Simulation summary

Task: estimate the r2SCAN-D4//ωB97X-D3(BJ) result for the gas-phase dissociative electron attachment e⁻ + GeMe2(NH2)2 → GeMe2(NH2)⁻ + NH2 (remark: not checked against measurements).
Answer: thermochemical threshold energy at 0 K 2.35 eV

Q: What does ωB97M-V//ωB97X-D3(BJ) give for the CF3⁻ + In DEA channel of gaseous In(CF3) (remark: not checked against measurements)?
A: The thermochemical threshold energy at 0 K is 0.67 eV.

Q: What does PBE0-D3(BJ)//ωB97X-D3(BJ) give for the gas-phase dissociative electron attachment e⁻ + InH2(SiMe3) → InH2⁻ + SiMe3 (remark: not checked against measurements)?
A: The thermochemical threshold energy at 0 K is 1.26 eV.

Q: What does PBE0-D3(BJ)//ωB97X-D3(BJ) give for the gas-phase dissociative electron attachment e⁻ + SnH2(py) → SnH(py)⁻ + H (py: pyridine) (remark: not checked against measurements; a ground state's spin is unsure)?
A: The thermochemical threshold energy at 0 K is 1.81 eV.

Task: estimate the PBE0-D3(BJ)//ωB97X-D3(BJ) result for the gas-phase dissociative ionization e⁻ + RuMeF → RuF⁺ + CH3 + 2 e⁻ (remark: not checked against measurements).
Answer: thermochemical threshold energy at 0 K 10.74 eV

Q: What does B2GP-PLYP-D3(BJ)//ωB97X-D3(BJ) give for the gas-phase DI process e⁻ + Ni(CO)4 → 2e⁻ + Ni(CO)3⁺ + CO (remark: not checked against measurements; the double hybrid and the other functionals disagree)?
A: The thermochemical threshold energy at 0 K is 11.23 eV.

Task: estimate the PBE0-D3(BJ)//ωB97X-D3(BJ) result for the gas-phase dissociative ionization e⁻ + Zr(OMe)4(CO) → Zr(OMe)4 + CO⁺ + 2 e⁻ (remark: not checked against measurements).
Answer: thermochemical threshold energy at 0 K 14.08 eV

Task: estimate the CCSD(T)//ωB97X-D3(BJ) result for the gas-phase dissociative ionization e⁻ + BCl → B + Cl⁺ + 2 e⁻ (remark: not checked against measurements).
Answer: thermochemical threshold energy at 0 K 18.11 eV

Q: What does PBE0-D3(BJ)//ωB97X-D3(BJ) give for the reaction SnOBr(g) + e⁻ → SnO⁺(g) + Br⁻(g) + e⁻ (remark: not checked against measurements)?
A: The thermochemical threshold energy at 0 K is 7.76 eV.

Q: What does PBE0-D3(BJ)//ωB97X-D3(BJ) give for the reaction PO2(OH)(g) + e⁻ → PO2⁺(g) + OH⁻(g) + e⁻ (remark: not checked against measurements)?
A: The thermochemical threshold energy at 0 K is 13.77 eV.

Task: estimate the PBE0-D3(BJ)//ωB97X-D3(BJ) result for dissociative electron ionisation of isolated ZrCl2(NH2) (products: ZrCl2, NH2⁺, 2 e⁻) (remark: not checked against measurements).
Answer: thermochemical threshold energy at 0 K 15.55 eV

Task: estimate the CCSD(T)//ωB97X-D3(BJ) result for the gas-phase dissociative ionization e⁻ + ZrCpMe → ZrMe + Cp⁺ + 2 e⁻ (remark: not checked against measurements; a ground state's spin is unsure; spin-contaminated).
Answer: thermochemical threshold energy at 0 K 13.01 eV

Task: estimate the CCSD(T)//ωB97X-D3(BJ) result for O-atom loss on electron ionization of gaseous WO2Cl2 (products: WOCl2⁺ + O + 2 e⁻) (remark: not checked against measurements; some of this molecule's thresholds have a large triples correction).
Answer: thermochemical threshold energy at 0 K 15.79 eV

Task: estimate the B2GP-PLYP-D3(BJ)//ωB97X-D3(BJ) result for the gas-phase dissociative electron attachment e⁻ + TaCl3(OiPr) → TaCl2(OiPr) + Cl⁻ (remark: not checked against measurements).
Answer: thermochemical threshold energy at 0 K 0.83 eV

Q: What does CCSD(T)//ωB97X-D3(BJ) give for the gas-phase dissociative ionization e⁻ + SnH2(NHMe2) → SnH2 + HNMe2⁺ + 2 e⁻ (remark: not checked against measurements)?
A: The thermochemical threshold energy at 0 K is 9.37 eV.

Task: estimate the ωB97M-V//ωB97X-D3(BJ) result for the reaction VCl3I(g) + e⁻ → VCl2I⁺(g) + Cl⁻(g) + e⁻ (remark: not checked against measurements).
Answer: thermochemical threshold energy at 0 K 8.51 eV

Task: estimate the CCSD(T)//ωB97X-D3(BJ) result for F atom elimination from SF4 upon gas-phase electron capture to leave the SF3⁻ anion (remark: not checked against measurements).
Answer: thermochemical threshold energy at 0 K 1.07 eV

Task: estimate the ωB97M-V//ωB97X-D3(BJ) result for the reaction TaF4(NH2)(g) + e⁻ → TaF3(NH2)⁺(g) + F⁻(g) + e⁻ (remark: not checked against measurements).
Answer: thermochemical threshold energy at 0 K 9.69 eV

Q: What does CCSD(T)//ωB97X-D3(BJ) give for the gas-phase ion-pair formation e⁻ + Hf(OMe)2 → Hf(OMe)⁺ + OCH3⁻ + e⁻ (remark: not checked against measurements; spin-contaminated)?
A: The thermochemical threshold energy at 0 K is 9.87 eV.

Q: What does r2SCAN-D4//ωB97X-D3(BJ) give for the gas-phase dissociative electron attachment e⁻ + NHtBu → NtBu⁻ + H (parent molecule: tert-butylaminyl radical) (remark: not checked against measurements)?
A: The thermochemical threshold energy at 0 K is 3.29 eV.

Task: estimate the ωB97M-V//ωB97X-D3(BJ) result for dissociative ionization of gaseous SiF3(OSiH3) by electron impact to give SiF3, rearranged SiH3O⁺ and 2 outgoing electrons (remark: not checked against measurements).
Answer: thermochemical threshold energy at 0 K 12.32 eV

Q: What does ωB97M-V//ωB97X-D3(BJ) give for the gas-phase dissociative electron attachment e⁻ + AcOEt → CH3CH2OCO⁻ + CH3 (parent molecule: ethyl acetate) (remark: not checked against measurements)?
A: The thermochemical threshold energy at 0 K is 2.68 eV.

Q: What does ωB97M-V//ωB97X-D3(BJ) give for the gas-phase dissociative ionization e⁻ + SiMe3(nBu) → SiMe3⁺ + nBu + 2 e⁻ (remark: not checked against measurements)?
A: The thermochemical threshold energy at 0 K is 9.94 eV.

Task: estimate the ωB97M-V//ωB97X-D3(BJ) result for the gas-phase dissociative ionization e⁻ + AsMe2(SMe) → AsMe(SMe)⁺ + CH3 + 2 e⁻ (remark: not checked against measurements).
Answer: thermochemical threshold energy at 0 K 9.68 eV

Task: estimate the r2SCAN-D4//ωB97X-D3(BJ) result for the gas-phase dissociative ionization e⁻ + SiCl2(OMe2) → SiCl2⁺ + Me2O + 2 e⁻ (remark: not checked against measurements).
Answer: thermochemical threshold energy at 0 K 9.99 eV

Task: estimate the ωB97M-V//ωB97X-D3(BJ) result for the gas-phase ion-pair formation e⁻ + Hdmae → CH2NMe2⁺ + CH2OH⁻ + e⁻ (parent molecule: 2-dimethylaminoethanol) (remark: not checked against measurements).
Answer: thermochemical threshold energy at 0 K 9.07 eV

Q: What does PBE0-D3(BJ)//ωB97X-D3(BJ) give for the gas-phase dissociative ionization e⁻ + ZrMe(OMe) → Zr(OMe)⁺ + CH3 + 2 e⁻ (remark: not checked against measurements; a ground state's spin is unsure)?
A: The thermochemical threshold energy at 0 K is 8.75 eV.

Q: What does r2SCAN-D4//ωB97X-D3(BJ) give for electron-impact ion-pair formation from gas-phase SiH3(OCH2CF3) giving rearranged SiH2(OCH2CF3)⁺ and H⁻ (remark: not checked against measurements)?
A: The thermochemical threshold energy at 0 K is 9.59 eV.

Q: What does PBE0-D3(BJ)//ωB97X-D3(BJ) give for the gas-phase dissociative electron attachment e⁻ + Zr(NMe2)(OH)3 → Zr(OH)3⁻ + NMe2 (remark: not checked against measurements)?
A: The thermochemical threshold energy at 0 K is 3.34 eV.

Q: What does r2SCAN-D4//ωB97X-D3(BJ) give for the gas-phase dissociative ionization e⁻ + Hdmae → (CH3)2NCH2CH2⁺ (rearranged) + OH + 2 e⁻ (parent molecule: 2-dimethylaminoethanol)?
A: The thermochemical threshold energy at 0 K is 8.59 eV.

Q: What does PBE0-D3(BJ)//ωB97X-D3(BJ) give for the gas-phase dissociative ionization e⁻ + InH(NEtMe) → InH + NEtMe⁺ (rearranged) + 2 e⁻ (remark: not checked against measurements)?
A: The thermochemical threshold energy at 0 K is 6.33 eV.

Q: What does B2GP-PLYP-D3(BJ)//ωB97X-D3(BJ) give for the ionizing electron collision that splits a free FeI molecule to give I + Fe⁺ + 2e (remark: not checked against measurements; includes a large, rough spin-orbit shift; a ground state's spin is unsure)?
A: The thermochemical threshold energy at 0 K is 9.91 eV.